Simulation summary

[r²SCAN] ZrPtBe in Pnma, orthorhombic: formation energy = -0.91 eV/atom
[r²SCAN] Al5GeSe4 in P-3m1, trigonal: formation energy = -0.62 eV/atom
[r²SCAN] FeCo2Ge4 in C2/m, monoclinic: formation energy = 0.05 eV/atom
[r²SCAN] TlTe2 in I4/mcm, tetragonal: formation energy = -0.13 eV/atom
[r²SCAN] MgNiIr5CdB2 in P2/m, monoclinic: formation energy = -0.27 eV/atom
[r²SCAN] MgPt2Cu in P4/mmm, tetragonal: formation energy = -0.58 eV/atom
[r2SCAN+U+rVV10] CuSiO3 in P4/mbm: formation energy = -2.07 eV/atom
[r2SCAN+rVV10] LiBiTe2 in R-3m, rhombohedral: formation energy = -0.60 eV/atom
[r²SCAN] Ca3CdF8 in Pm-3m: formation energy = -3.82 eV/atom
[r²SCAN] NiIrSi in F-43m, cubic: formation energy = -0.58 eV/atom
[r²SCAN] Nb2MnFeRuSi in P21/m, monoclinic: formation energy = -0.40 eV/atom
[r²SCAN] Zn19Hf20N40 in Cm, monoclinic: formation energy = -1.11 eV/atom
[PBEsol] BaSc2Zr2C3 in P21/m, monoclinic: formation energy = -0.61 eV/atom
[r²SCAN] Co3Sn4 in C2/m, monoclinic: formation energy = 0.07 eV/atom
[HSE06] Ti8Sn15MoO48 in Cmm2, orthorhombic: formation energy = -2.16 eV/atom
[r2SCAN+rVV10] CaHgTe2 in C2/m, monoclinic: formation energy = -0.91 eV/atom
[PBEsol] K2Y2PtTiO8 in P21, monoclinic: formation energy = -2.46 eV/atom
[HSE06] ZnGaON in Pmn21, orthorhombic: formation energy = -1.05 eV/atom
[r2SCAN+rVV10] Cd2TaF6 in P-1: formation energy = -2.70 eV/atom
[r²SCAN] ScHf2ZrC2N2 in R3m: formation energy = -1.62 eV/atom
[r²SCAN] Rh3Al in I4/mmm, tetragonal: formation energy = -0.52 eV/atom
[r²SCAN] indium orthoborate (InBO3) in P-62c, hexagonal: formation energy = -2.22 eV/atom
[r²SCAN] SrCaRh4 in P-3m1, trigonal: formation energy = -0.35 eV/atom
[r2SCAN+rVV10] Zr2In2Si3Te in Pmmn: formation energy = -0.59 eV/atom